First-principles data

Formula; System; Functional; Remark; Result
6-atom tungsten nucleus on clean TiN(111) (Ti-terminated); lowest form found, unreacted with the surface; DFT-PBEsol; "the same calculation in r2SCAN+rVV10 missed its lab check; a larger cell may hold a lower, longer shape; the slab's magnetism may be an artefact"; "E_form per atom (vs. bulk metal) 1.45 eV; binding energy per atom relative to free atoms (positive = bound) 7.69 eV; energy to split into supported clusters of 4 and 2 atoms 1.48 eV; energy to split into supported clusters of 3 and 3 atoms 1.87 eV"
Pt_5 cluster on the clean m-HfO2(-111) surface; lowest form found, unreacted with the surface; DFT-PBEsol; the same calculation in r2SCAN+rVV10 missed its lab check; "E_form per atom (vs. bulk metal) 1.68 eV; energy to split into supported clusters of 3 and 2 atoms 2.23 eV"